Simulation summary

HSE06 hybrid DFT predicts that LaLiTe$_{2}$ (space group P3m1) has a theoretical lowest direct band-gap energy E$_{dir}$ of 2.767 eV and a m$_{h}$* (harmonic average over directions) of 0.486 m_0.
r2SCAN meta-GGA gives Sr2AgAuO4 (space group C2/m) a volume of 16 Å^3/atom.